compound	system	functional	remark	reaction barrier referenced to the separately adsorbed reactants [eV]
reaction TiCl4* + Al* → TiCl3* + AlCl* on Al-terminated γ-TiAl(110)	-	r2SCAN+rVV10//rev-vdW-DF2	the same calculation in rev-vdW-DF2 missed its lab check; the saddle is only one stage's, and another may be higher; DFT didn't follow the whole path; the slab's lower magnetic state isn't used	0.22
reaction Ru(EtCp)* + H* → Ru* + EtCpH* on Ru(10-11)	EtCpH: 1-ethylcyclopentadiene	optB88-vdW//rev-vdW-DF2	the same calculation in rev-vdW-DF2 missed its lab check; the saddle is only one stage's, and another may be higher; DFT didn't follow the whole path	2.30
the reaction C2H5* + O* → CH3CH* + OH* on Rh(111)	-	RPBE//rev-vdW-DF2	-	1.44
the reaction CHC(O)O* + O* → CC(O)O* + OH* on Ir(211)	-	r2SCAN+rVV10//rev-vdW-DF2	the same calculation in rev-vdW-DF2 missed its lab check	1.73